{"compound": "SnO2 (P42/mnm) with W on 4.17% of the Sn sites (1.1×10²¹ cm⁻³)", "system": "periodic array of neutral dopants, at the undoped r2SCAN lattice, no spin-orbit coupling", "method": "HSE06 on r2SCAN geometries", "remark": "not checked against measurements; dopant states pin the Fermi level, so the carrier count is an estimate", "calculated mean energy of the majority-spin W d level in the gap (above the valence band edge) [eV]": 2.16, "calculated bottom of the majority-spin W d level in the gap (above the valence band edge) [eV]": 2.16, "calculated top of the majority-spin W d level in the gap (above the valence band edge) [eV]": 2.16, "filling of the majority-spin W d level in the gap [%]": 100, "share on W of the majority-spin W d level in the gap [%]": 72}
{"compound": "tungsten-doped SnO2 (space group P42/mnm) with 6.25% of the tin substituted (1.7×10²¹ dopant atoms/cm³)", "system": "without spin-orbit coupling, periodic arrangement of neutral dopant atoms, undoped bulk r2SCAN cell dimensions", "method": "LAK on r2SCAN geometries", "remark": "not checked against measurements; dopant states pin the Fermi level, so the carrier count is an estimate", "calculated mean energy of the majority-spin W d level in the gap (above the valence band edge) [eV]": 1.97, "calculated bottom of the majority-spin W d level in the gap (above the valence band edge) [eV]": 1.86, "calculated top of the majority-spin W d level in the gap (above the valence band edge) [eV]": 2.03, "filling of the majority-spin W d level in the gap [%]": 100, "share on W of the majority-spin W d level in the gap [%]": 73}